Computed values

orthorhombic CaAuCd (space group #62), r²SCAN meta-GGA geometry, axes labelled c, a, b from longest to shortest | r2SCAN + Boltzmann transport with a constant mean free path (remark: this method missed its lab check; the bands' parts of the mean Hall coefficient nearly cancel, so unequal scattering could change even its sign) | apparent carrier density from the size of the mean Hall coefficient at 295 K 8.02 ×10²² cm⁻³ | Hall mobility at 295 K per nm of mean free path 0.461 cm²/(V s)
sapphire (Al$_{2}$O$_{3}$), Se$_\text{O}$ defect, M$_{tot}$ = 1 μ_B at q = +3, M$_{tot}$ = 0 μ_B at q = +2, metastable state at q = +3 | HISS (remark: one charge is never the lowest (negative U)) | mass-weighted displacement ΔQ between the charge states (+3/+2) 2.57 amu^½ Å | largest displacement of an atom between the charge states (+3/+2) 0.21 Å
hydrogenated amorphous silicon nitride (SiN:H) with 20% H (modelled as Si44N62H26), one Ne atom, at one cell's lowest site, centred 2.18 Å from the nearest atom of the undisturbed glass, closest contact Ne to H 2.26 Å | rev-vdW-DF2 on r2SCAN+rVV10 geometries (remark: not checked against measurements; the glass is a bond-switching model) | solution energy (from the free gas, negative if bound) 0.12 eV
gaseous Al(tBu)Cl2, name: (tert-butyl)dichloroaluminium | binary-encounter-Bethe (BEB) theory on Hartree-Fock orbitals with an ωB97M-V threshold (remark: not checked against measurements) | electron-impact ionization rate coefficient (Maxwellian electrons, kT = 2 eV) 3.2e-16 m³/s | electron-impact ionization rate coefficient (Maxwellian electrons, kT = 3 eV) 3e-15 m³/s | electron-impact ionization rate coefficient (Maxwellian electrons, kT = 5 eV) 2.2e-14 m³/s | electron-impact ionization rate coefficient (Maxwellian electrons, kT = 10 eV) 1.3e-13 m³/s
surface-hydroxylated m-ZrO$_{2}$(-111) (4.5 OH_br/nm²), C atom (in C2H7NOZr; bonded to 3 H and N; one of 2 alike) of the adsorbed product of the step (O)2Zr(NMe2)2* + H2O → (O)2Zr(NMe2)(OH)* + HNMe2 (earlier: Zr(NMe2)4 binds at O-H and loses NMe2 as HNMe2, then the grafted group loses NMe2 as HNMe2 to another O-H), adsorption density 0.75 nm⁻² | HSE06 ΔSCF on r2SCAN+rVV10 geometries (remark: its lab check passed, but had no case like this; the product may have lower forms) | core-level C 1s binding energy (from the vacuum level of the adsorbate-free surface, calibrated to one measured line) 289.72 eV
CH$_{2}$F$_{2}$ adsorbed on OH-terminated amorphous SiO$_{2}$ (4.1 OH nm⁻²), undissociated, 0.69 molecules/nm² | RPBE-D3//r2SCAN+rVV10 (remark: the same calculation in r2SCAN+rVV10 missed its lab check; one small patch, and a learned potential made the glass; the surface is metastable, as it has a lower form) | adsorption energy (negative if bound) -0.45 eV
anatase (TiO$_{2}$), Al$_\text{Ti}$-V$_\text{O}$ associate, charge +2, spin 1/2, about C1 symmetry, nucleus: O with 3 Ti at 1.90 to 2.03 Å, 2.7 Å from the atom with the most spin | r2SCAN on HSE06 geometries (remark: the defect's images may have set the spin's place; in a test radical the isotropic part was over 25% off the all-electron value) | isotropic ¹⁷O hyperfine coupling a -12.2 MHz | axial ¹⁷O hyperfine coupling b (A∥ = a + 2b) -9.41 MHz
reaction ReBr$_{3}$(g) + e⁻ → ReBr$_{2}$(g) + Br⁻(g) | PBE0-D3(BJ)//ωB97X-D3(BJ) (remark: not checked against measurements) | thermochemical threshold energy at 0 K -0.48 eV
BN (space group F-43m), vacancy of N next to interstitial H, in its lowest form at each charge | DFT-r2SCAN (remark: not checked against measurements) | relaxation volume (charge 0) 1.6 Å³ | slope of the formation energy with tensile biaxial strain in the (001) plane (charge 0) -61 meV/% | slope of the formation energy with tensile strain under uniaxial stress along [110] (charge 0, minimum over orientations) -132 meV/% | slope of the formation energy with tensile strain under uniaxial stress along [110] (charge 0, maximum over orientations) 71 meV/%
wurtzite Ga0.75Sc0.25N with Y on 8.33% of the cation sites, stress-free, one quasi-random Ga32Sc12Y4N48 cell, single domain | DFT-HSE06 (remark: not checked against measurements) | elastic constant C11 276 GPa | elastic constant C12 139 GPa | elastic constant C13 118 GPa | elastic constant C33 227 GPa | elastic constant C44 78 GPa
hexagonal SiC (space group #186), vacancy Frank partial, 4H polytype, b = 1/4[0001], line direction ⟨11-20⟩, stacking fault on (0001), lowest-energy core found, dislocation dipole with core separation 16 Å | DFT-r2SCAN (remark: not checked against measurements) | shortest Si-C bond (at the C core) 1.79 Å | longest Si-C bond (at the C core) 2.08 Å | shortest C-C bond (at the C core) 1.64 Å | longest C-C bond (at the C core) 1.66 Å
wurtzite AlN with 16.7% B on the cation sublattice, the B atoms filling neighboring basal planes in turn, monodomain state, Al$_{40}$B$_{8}$N$_{48}$ cell at its equilibrium lattice parameters | r2SCAN+rVV10 (remark: this method missed its lab check) | piezoelectric constant d33 5.1 pm/V | piezoelectric constant d31 -2.0 pm/V | piezoelectric constant d15 -2.7 pm/V | piezoelectric constant d33,f of a clamped film (along c) 3.99 pm/V
reaction Ti(N(CH3)2)2* + H* → Ti(N(CH3)2)* + HN(CH3)2* on Si/Ti-terminated C54-TiSi2(131) (axes a < b < c) | optB88-vdW//rev-vdW-DF2 (remark: this method puts whole depositions too far uphill) | reaction energy (each species adsorbed separately) 0.87 eV
a free-standing (100) film of 8 cation layers cut from body-centred tetragonal (P42/mnm) ZnO, indexed on a 5.5 × 5.5 × 3.3 Å cell, bare | r2SCAN on r2SCAN+rVV10 geometries (remark: not checked against measurements) | surface energy (mean of both faces) 0.8 J/m² | energy relative to the bulk wurtzite (P63mc) phase 172.3 meV per cation | energy of the crystal that it was cut from relative to the bulk wurtzite (P63mc) phase 65.5 meV per cation | magnitude of the difference between its faces' vacuum levels 0.01 eV
borophosphosilicate glass (Si$_{28}$B$_{6}$P$_{4}$O$_{75}$, B:P:Si = 3:2:14), one HCl molecule, single-cell bottleneck in a ring containing 7 silicon, 2 boron and 9 oxygen atoms, center-to-nearest-atom distance 2.1 Å in the pristine glass, closest approach 1.95 Å between H and O | r2SCAN+rVV10 (remark: not checked against measurements; the glass is a bond-switching model; for the intact gas, which may also react with the glass; the top is approximate, as no saddle converged) | barrier to permeation (highest point of the easiest path through the glass, relative to the free gas) 0.53 eV | barrier to diffusion (highest point of the easiest path through the glass, relative to the lowest site) 1.13 eV | zero-point correction to the barrier to permeation 0.06 eV
otherwise Cl-covered Si(001)-2×1, reaction C2H4(g) → C2H4* (addition to dangling bonds; one C atom bonds to each site) at the two atoms of one dimer (bare Si and bare Si), 2.36 nm² cell | HSE06-D3(BJ)//r2SCAN+rVV10 (remark: its k-points omit Γ, so the gap may be too wide) | theoretical gap of the thin slab with its surface states (before the step) 1.56 eV | highest occupied level of the slab (before the step, relative to vacuum) -6.32 eV | lowest unoccupied level of the slab (before the step, relative to vacuum) -4.76 eV | theoretical gap of the thin slab with its surface states (at the transition state) 1.70 eV | theoretical gap of the thin slab with its surface states (with the products adsorbed) 2.29 eV
the gas-phase dissociation Ga(GeH3)Cl2⁺ → GaCl2 + GeH3⁺ | ωB97M-V//ωB97X-D3(BJ) (remark: not checked against measurements) | dissociation energy at 0 K 1.09 eV
the gas-phase abstraction Pt(CH3)2(cod) + H → Pt(CH2)(CH3)(cod) + H2, cod: 1,5-cyclooctadiene | transition-state theory with Eckart tunneling on ωB97M-V//ωB97X-D3(BJ) (remark: not checked against measurements) | log10 of the rate constant in cm³ molecule⁻¹ s⁻¹ (100 °C, high-pressure limit) -13.8 | log10 of the rate constant in cm³ molecule⁻¹ s⁻¹ (200 °C, high-pressure limit) -13.2 | log10 of the rate constant in cm³ molecule⁻¹ s⁻¹ (300 °C, high-pressure limit) -12.8 | log10 of the rate constant in cm³ molecule⁻¹ s⁻¹ (400 °C, high-pressure limit) -12.4
gaseous Ir(SiH3)(CO), name: carbonyl(silyl)iridium | ωB97M-V//ωB97X-D3(BJ) (remark: not checked against measurements; unsure, as CCSD(T) disagrees) | adiabatic ionization energy (the cation is rearranged) 7.35 eV
InGaZnO$_{4}$ quenched into the amorphous state at 270 K ps⁻¹, In atom (bonded to 5 O; to 6 O without the defect; 2.55 Å from the defect) at an O vacancy (charge +2; the missing O was bonded to 2 In and 1 Ga; nearest metals In at 2.6 Å, In at 2.6 Å, Zn at 2.8 Å, In at 2.9 Å and Ga at 3.1 Å) | LAK on r2SCAN geometries (remark: such values missed their lab check, which had only other elements; a learned potential made the glass) | quadrupole coupling C_Q of ¹¹⁵In 271 MHz
porous organosilicate glass (SiCOH) with two methyl groups to three Si (modelled as Si27C18O45H54), one Cl2 molecule, at one cell's bottleneck, centred 2.77 Å from the nearest atom of the undisturbed glass, closest contact Cl to H 2.62 Å | PBE0-D3(BJ) on r2SCAN+rVV10 geometries (remark: not checked against measurements; the glass is a bond-switching model; for the intact gas, which may also react with the glass; a lower path may be missing; the top is approximate, as no saddle converged) | barrier to permeation (highest point of the easiest path through the glass, relative to the free gas) -0.25 eV | barrier to diffusion (highest point of the easiest path through the glass, relative to the lowest site) 0.17 eV
CH$_{3}$N(C)CH$_{2}$CH$_{2}$N(C)CH$_{2}$(ads) → CH$_{3}$N(C)CH$_{2}$CH$_{2}$NC(ads) + CH$_{2}$(ads) on mixed-terminated (Al/Co) CoAl(110) | rev-vdW-DF2 (remark: this method missed its lab check) | activation barrier from the adsorbed reactant 0.84 eV
Si2N2O (space group Cmc21), vacancy of N next to a vacancy of Si, charge +1, spin 1, about C1 symmetry, nucleus: Si with 2 O at 1.63 to 1.64 Å and 2 N at 1.72 to 1.93 Å, part of the defect, 3.31 Å from the atom with the most spin | r2SCAN on HSE06 geometries | net spin on the atom (in its Voronoi cell) 0.015 electrons
atomic H adsorbed on GaAs(100)-(2×2), ending in As-S pairs, 0.78/nm² coverage | r2SCAN+rVV10 in VASP (remark: not checked against measurements; a bond of the surface opens) | adsorption energy (negative if bound) -1.98 eV | adsorption energy (against half a free H2 molecule) 0.35 eV
(3 NH$_{2}$ + NH$_{3}$)/AlN(0001) with one adsorbate atop every surface Al, band of the torsion of NH2 bonded to Al (mixed with the wag of NH2 bonded to Al; the higher in wavenumber of 2 such; one mode per cell), simulation cell of 1.0 nm² | r2SCAN+rVV10 (remark: the slab has an unscreened polarization field) | share of the named motion in the band 32 %
pristine Co(0001), gain peak (mostly the antisymmetric C-H stretch of CH3 bonded to C) in the infrared difference spectrum (after less before, reacting groups only, field normal to the surface, 20 cm-1 line width) of the step EtSH → SEt* + H* (EtSH dissociates at a bond to H), simulation cell of 0.8 nm² | r2SCAN+rVV10 (remark: not checked against measurements; the product may have lower forms) | infrared intensity gained (per cell, as that of one line of the same height) 7.2 km/mol
β-Si3N4 (space group P63/m), O migration by the interstitial mechanism, path: the lowest for long-range travel along one line, charge -2 | DFT-HSE06 (remark: a rival form or path lies close; not checked against measurements) | migration volume (positive if pressure raises the barrier) -2.1 Å³ | slope of the migration barrier with tensile biaxial strain in the (001) plane 100 meV/% | slope of the migration barrier with tensile strain under uniaxial stress along [100] (minimum over orientations) -16 meV/% | slope of the migration barrier with tensile strain under uniaxial stress along [100] (maximum over orientations) 56 meV/%
Rh2Si (space group Pnma), (110) surface, outer planes as cut: Rh/Rh/Si/Si at depths of 0.0/0.4/0.6/0.8 Å, axes: 5.5 × 3.9 × 7.4 Å | r2SCAN+rVV10//rev-vdW-DF2 (remark: not checked against measurements) | surface energy 2.6 J/m²
pristine TiN (100) facet, C atom (bonded to O and Ru) of intact adsorbed tricarbonyl(2,3-dimethylbutadiene)ruthenium, adsorption density 0.86 nm⁻² | RPBE ΔSCF on r2SCAN+rVV10 geometries (remark: not checked against measurements) | core-level C 1s binding-energy shift (relative to C bonded to O and Ru in gaseous Ru(dmbd)(CO)3, after adding the adsorbate-free surface's work function) -3.83 eV
gaseous CH3OCHCH2OCH3 | ωB97M-V//ωB97X-D3(BJ) (remark: not checked against measurements) | adiabatic ionization energy 6.31 eV
monoclinic Ga$_{2}$O$_{3}$, Br$_\text{O}$ defect, Wyckoff position 4i, 3-fold coordinated by Ga, average bond length 1.91 Å | HSE06 + a hydrogenic model with r2SCAN's band mass (remark: the host's gap may be too narrow; this method missed its lab check) | transition level above valence band (+1/0) 4.19 eV | transition level below conduction band (+1/0) 0.03 eV
gaseous SiCl3(Me-amd), name: trichloro(N,N'-dimethylacetamidinato)silane | ωB97M-V without VV10//ωB97X-D3(BJ) (remark: not checked against measurements) | mean static electronic polarizability 19.2 Å³